DFT results

Formula; System; Theory; Remark; O 1s BE shift (initial state only) vs. mean O BE of the defect-free film [eV]; Initial-state contribution to the O 1s binding energy shift, referenced to the same atom with no defect present [eV]
amorphous InGaZnO₄ generated with a cooling rate of 270 K/ps; "O atom (bonded to 1 In and 2 Ga; 3.34 Å from the defect) at an O vacancy holding one H (charge +1; as H on metal; the missing O was bonded to 2 In and 2 Ga; nearest metals Ga at 1.8 Å, In at 2.1 Å, Ga at 2.3 Å, In at 2.5 Å and In at 3.6 Å)"; r2SCAN; "not checked against measurements; a learned potential made the glass; without the cell's charged background, about 0.2 eV higher per unit of positive charge; with the core hole its sign may differ"; 0.19; 0.07